Simulation summary

Formula; Space group; System; Theory; Remark; Result
Pb2CdSe2Te; P-3m1; -; DFT-r2SCAN; -; volume per atom 29 Å3/atom
Hf3RhCu2; -; thin (110)-oriented layer, thickness ≈ 9 Å, indexed as {110} in the underlying cubic cell; rev-vdW-DF2; -; WF 4.1 eV
Cu4In2SnSb; Pm; -; vdW-DF-cx; -; calculated bandgap energy 0.0 eV
Na2PtSe2; Cmc21; (100) facet, thickness t = 7.4 Å; DFT-r2SCAN; -; "mean nearest-neighbor separation 2.623 Å; film thickness measured between the outermost atomic centers 7.554 Å; minimum distance between any two atoms 2.365 Å"
SbP3S6; Pmc21; -; TM; doubtful: it includes the strain energy of another functional's geometry; E_mix (ref. Sb2S3 and P2S3, both Pnma) 28.41 meV atom⁻¹
ordered Ti2Sn0.5Si0.5N; P-6m2; phosphorus substituting for nitrogen, 1 out of 8; DFT (LDA); doubtful: it includes the strain energy of another functional's geometry; energy of substitution 3.5 eV
Ca4Pd2N; I4/mmm; -; PET-OMat-S (machine-learned potential); -; volume per atom 24 Å3/atom
Zr5Ag; P4/mmm; neutral zirconium-on-silver antisite, 24-atom supercell, Ag-rich conditions; DFT-PBEsol; -; formation energy 1.2 eV
SrCa2Zn8Ga; R-3m; -; PET-OMat-S (machine-learned potential); -; Θ_D (elastic) 248.9 K
V6AlFeN2; Amm2; -; HISS; -; volume per atom 11 Å3/atom
Ba2SrReO6; C2/m; (010) facet, thickness t = 11.9 Å; DFT-r2SCAN; -; WF 2.5 eV
AgCu19; P-1; neutral Cu vacancy (site 3 of 10), 40-atom cell; r²SCAN+SOC; -; density of states within about 0.4 eV of the Fermi energy 0.286 states/eV per atom
Hf6C3N2O; C2/m; -; DFT (LDA); -; density of states within about 0.4 eV of the Fermi energy 0.239 states/eV per atom
HoPO4 (holmium orthophosphate); I41/amd; (110) facet, thickness t = 4.9 Å; DFT-PBEsol; -; E_vac − E_CBM 6.0 eV
K2MgZrSe4; P2/m; -; PET-MAD-S 1.6 (machine-learned potential); -; Θ_D (elastic) 280.7 K
Hf2Fe7; C2/m; neutral interstitial oxygen, cell size N_atoms = 36; DFT-r2SCAN; -; max. displacement of host atoms 0.134 Å
ordered CdS0.6Se0.4; Immm; (100) facet, thickness t = 7.7 Å; DFT-HSE06; -; calculated bandgap energy 1.0 eV
ordered K0.5Na0.5CdSb; P-3m1; cesium substituting for potassium, 1 out of 4; DFT-PBEsol; -; density of states within about 0.4 eV of the Fermi energy 0.129 states/eV per atom
Fe3Pt2Ni; C2/m; -; LDA+SOC; -; net spin moment 1.6 μB per atom
CaY2Rh9; C2/m; neutral interstitial carbon, 36-atom supercell, referenced to the pure elements; DFT-r2SCAN; -; formation energy 1.2 eV
TaNbSn; I4mm; (110) facet, thickness t = 12.4 Å; r²SCAN+SOC; -; WF 4.4 eV
CsRbCdNiF6; F-43m; -; B1WC; not the ground state; "maximum atom-resolved spin moment 1.754 Bohr magnetons; E_mix (ref. Rb2CdNiF6 and Cs2CdNiF6, both Fm-3m) 2.172 meV atom⁻¹"
CaNi2Ga2; P4/nmm; (100) surface, 4.1 Å film; HISS; -; calculated bandgap energy 0.0 eV
Ti2Ni2Ga; P4/mbm; neutral gallium-on-titanium antisite, 30-atom supercell, referenced to the pure elements; DFT-r2SCAN; -; formation energy 0.9 eV
ScW; P4/nmm; (001) facet, thickness t = 15.0 Å; DFT-PBEsol; -; calculated bandgap energy 0.0 eV
Ta6C3N; R3; B substituting for C (site 3 of 3), 1 in 12; HISS; -; density of states within about 0.4 eV of the Fermi energy 0.312 states/eV per atom
CrAl; Pnma; molybdenum substituting for chromium (next to 8 Al and 6 Cr), 1 out of 16; DFT-PBEsol; -; "a-axis lattice constant 8.525 Å; lattice constant b 4.131 Å; lattice parameter c 5.799 Å; ⟨d_NN⟩ (dopant site, 14-fold coordination) 2.735 Å; atomic volume change ΔΩ/Ω_0 1.222 %"
Cr2MoCo5; Cmmm; -; DFT-HSE06; -; volume per atom 11 Å3/atom
ZrPdGe; P21/m; (010) facet, thickness t = 3.9 Å; DFT-r2SCAN; -; "mean nearest-neighbor separation 2.574 Å; film thickness measured between the outermost atomic centers 3.287 Å; minimum distance between any two atoms 2.491 Å"
Cd8SeTe7; Fmm2; neutral Se-on-Te antisite (site 1 of 3), 32-atom cell; DFT-r2SCAN; -; "calculated widest gap in the density of states around E_F 1.021 eV; calculated gap between the highest occupied and lowest unoccupied levels 1.021 eV"
Mg5Si3; I4/mcm; lead substituting for magnesium (5-fold site), 1 out of 40; AM05; doubtful: it includes the strain energy of another functional's geometry; energy of substitution 0.7 eV
ordered Ta0.25Nb0.75O2; Immm; -; MACE-MPA-0 (machine-learned potential); -; ΔH_f -2.6 eV per atom